elementary step *Al(CH₃)₂ + *MoO₂F₂ → *Al(CH₃)₂F + *MoO₂F on the Mo(110) surface by rev-vdW-DF2 (remark: this method missed its lab check; only an estimate, as no saddle converged) → energy barrier measured from the isolated adsorbed reactants 0.38 eV
the reaction cyclo[C(C(CH2)(CH3))CHCHC(CH3)CHCH]* + O* → cyclo[C(C(CH)(CH3))CHCHC(CH3)CHCH]* + OH* on Ru(0001) by RPBE//rev-vdW-DF2 → energy barrier measured from the isolated adsorbed reactants 1.56 eV
reaction Ir(C2H4)2(acac)* + O* → Ir(CH3C(O)CC(CH3)O)(C2H4)2* + OH* on Ir(211), acac: acetylacetonate by r2SCAN+rVV10//rev-vdW-DF2 (remark: the same calculation in rev-vdW-DF2 missed its lab check) → energy barrier measured from the isolated adsorbed reactants 1.80 eV
reaction Rh(MeCp)(chd)* + O* → Rh(chd)* + cyclo[C(CH3)(O)CHCHCHCH]* on Rh(111), chd: 1,3-cyclohexadiene by RPBE//rev-vdW-DF2 (remark: the path may rise further; only an estimate, as no saddle converged) → energy barrier measured from the isolated adsorbed reactants 0.47 eV